formula & space group & system & functional & remark & distance between the F-F neighbours that the load stretches most (at 49% shear strain) [Å] \\
\hline
SrF$_{2}$ & Fm$\bar{3}$m & fluorite-type structure, in shear on (001) along [100], other stresses relaxed & r2SCAN & past the first instability in r2SCAN & 3.502 \\